Computed values

r²SCAN+rVV10 run on Y(NH₃)(BH₄)₃ (monoammine yttrium borohydride) in Cmc2₁ finished: per-atom electron population of the occupied N(2p) states = 4.3, centroid of the occupied N 2p PDOS (E_VBM = 0) = -4.02 eV, per-atom electron population of the occupied H(1s) states = 0.9, centroid of the occupied H 1s PDOS (E_VBM = 0) = -2.79 eV, per-atom electron population of the occupied Y(4d) states = 1.5, centroid of the occupied Y 4d PDOS (E_VBM = 0) = -2.30 eV
r2SCAN run on LaCo2 in P6/mmm finished: per-atom electron population of the occupied La(5d) states = 2.3, occupied La 5d band center relative to the Fermi level = -2.22 eV, per-atom electron population of the occupied La(4f) states = 0.2, occupied La 4f band center relative to the Fermi level = -1.64 eV, per-atom electron population of the occupied Co(3d) states = 7.8, occupied Co 3d band center relative to the Fermi level = -2.32 eV
r2SCAN run on Ca2Mg3Ir2 in C2/m finished: per-atom electron population of the occupied Ir(5d) states = 8.8, occupied Ir 5d band center relative to the Fermi level = -1.98 eV
r2SCAN run on MnCrNbTe₄ in Cm finished: per-atom electron population of the occupied Mn(3d) states = 5.5, occupied Mn 3d band center relative to the Fermi level = -3.63 eV, per-atom electron population of the occupied Cr(3d) states = 4.9, occupied Cr 3d band center relative to the Fermi level = -2.51 eV, per-atom electron population of the occupied Nb(4d) states = 4.3, occupied Nb 4d band center relative to the Fermi level = -2.42 eV
r2SCAN run on Y2ScPt3Si4 in P-4m2 finished: per-atom electron population of the occupied Si(3p) states = 3.0, occupied Si 3p band center relative to the Fermi level = -3.72 eV
r²SCAN+rVV10 run on PdF4 in Cmce finished: per-atom electron population of the occupied Pd(4d) states = 7.6, occupied Pd 4d band center relative to the Fermi level = -4.11 eV, per-atom electron population of the occupied F(2p) states = 5.4, occupied F 2p band center relative to the Fermi level = -3.33 eV
r²SCAN+U+rVV10 run on KTlMnCl₄ in P2₁/m finished: per-atom electron population of the occupied K(3p) states = 6.0, centroid of the occupied K 3p PDOS (E_VBM = 0) = -11.90 eV, per-atom electron population of the occupied Tl(6s) states = 2.0, centroid of the occupied Tl 6s PDOS (E_VBM = 0) = -3.02 eV, per-atom electron population of the occupied Tl(6p) states = 0.7, per-atom electron population of the occupied Mn(3d) states = 5.2
r2SCAN run on SrAu4Ga2Sn in R-3m finished: per-atom electron population of the occupied Sn(5s) states = 1.7, occupied Sn 5s band center relative to the Fermi level = -6.98 eV, per-atom electron population of the occupied Sn(5p) states = 2.7, occupied Sn 5p band center relative to the Fermi level = -3.30 eV